Simulation summary

* SnZn3Ca4 (10-10) [#166], film thickness 6.0 Å: PBEsol surface energy γ 0.8 J m⁻²
* Al2Pt8Rh (100) [#12], film thickness 13.3 Å: HSE12s WF 4.9 eV
* AlMn [#221], Bi atom occupying a Mn lattice site, 1 of 16 replaced: r2SCAN+rVV10 ΔE_sub 3.8 eV
* Ir3Ca2Si [#166], neutral vacant Si site, 24 atoms/cell: optB86b-vdW N(E) within ~0.4 eV of EF 0.702 states/eV per atom
* Cu2Ni3La [#191], neutral vacant La site, 36-site supercell, all Δμ = 0 relative to the elemental phases: PET-MAD-S 1.6 (machine-learned potential) E_form 4.1 eV
* Cu4PdTa [#216], neutral Pd antisite on the Ta site, 24 atoms/cell: PBEsol N(E) within ~0.4 eV of EF 0.472 states/eV per atom
* BiPt9Sc2 [#123], Co atom occupying a Pt lattice site (site 3 of 4), 1 of 18 replaced: PBEsol N(E) within ~0.4 eV of EF 0.547 states/eV per atom, spin polarization near the Fermi level -16.20 %, net μ_spin per cell 2.008 μ_B, largest single-site spin moment (m_max) 1.518 μ_B
* zircon-type CeSiO4 (100), film thickness 10.5 Å: HSE06 electron affinity 5.0 eV
* PtSSe, Br atom occupying a Se lattice site in a sheet, 1 of 12 replaced: HSE06 (remark: doubtful: a missing or small moment may come from starting with too little spin, or none) calculated largest spacing between adjacent energy levels near the Fermi level 1.982 eV, calculated gap between the highest occupied and lowest unoccupied levels 0.000 eV
* GaIn2Mg3Ca3 (10-10) [#189], film thickness 6.9 Å: r²SCAN mean nearest-neighbour (NN) spacing 2.970 Å, film thickness measured between the outermost atomic centers 5.279 Å, smallest interatomic separation 2.829 Å
* L12 TaCo3 [Pm-3m], Na substituting for Ta, 1 in 8: r2SCAN+rVV10 ΔE_sub 5.1 eV
* ZnAu5Pd2 [#55], Pt atom occupying an Au lattice site (site 3 of 3), 1 of 20 replaced: HSE06 ΔE_sub 0.1 eV
* BiAg3Se4 [#12], Sb atom occupying a Se lattice site (next to 4 Ag and 2 Bi), 1 of 16 replaced: mBEEF N(E) within ~0.4 eV of EF 0.375 states/eV per atom
* LaTaO4 [I41/a], (001) surface, 5.7 Å film: r²SCAN surface energy γ 0.8 J m⁻²
* TiTa2SiC4 (11-20) [#156], film thickness 6.5 Å: HSE06 WF 3.8 eV
* Cd2ZnS3 [Cm], neutral Zn vacancy (site 2 of 2), 36-atom cell: r²SCAN (remark: doubtful: the moment doesn't fit the electron count, so bands are partly filled on this k-mesh) net μ_spin per cell 1.477 μ_B, largest single-site spin moment (m_max) 0.228 μ_B
* NbZrSb (100) [#62], film thickness 7.3 Å: HSE06 calculated VBM–CBM gap 0.0 eV
* In2IrO6 [#136]: r²SCAN unit cell dimension a 4.744 Å, cell parameter along the c axis 9.807 Å, mass density 7.791 g/cm3, mean nearest-neighbour (NN) spacing 1.960 Å, smallest interatomic separation 1.873 Å
* Cd2BiSbO6 [R3]: PBEsol elastic constant C33 131.0 GPa, elastic constant C44 31.94 GPa, highest Γ-point phonon frequency of the simulation cell 635.4 cm⁻¹, energy relative to the composition-weighted average of CdBiO3 and CdSbO3 in their R3 forms -121.0 meV/atom, Poisson's ratio (Hill) 0.353, speed of sound (longitudinal, polycrystalline) 4.629 km/s
* YbF3 [Pnma]: HSE06 (remark: 4f levels left out) calculated gap between the highest occupied and lowest unoccupied levels 9.976 eV
* GaCuZr [#187]: PBEsol formation enthalpy -0.5 eV atom⁻¹
* Ti3GeO8 [#115], neutral vacant O site (site 2 of 4), 48 atoms/cell: r²SCAN average outward displacement of the defect's nearest neighbors 0.049 Å, largest host-atom relaxation distance 0.138 Å
* AlIn2Zr3 (110) [#123], film thickness 6.5 Å: LDA N(E) within ~0.2 eV of EF 1.120 states/eV per atom
* YAgW2O8 [C2/m], neutral Ag-on-W antisite (4-fold site), 24-atom cell: RS-DDH net μ_spin per cell 1 μ_B, largest single-site spin moment (m_max) 0.278 μ_B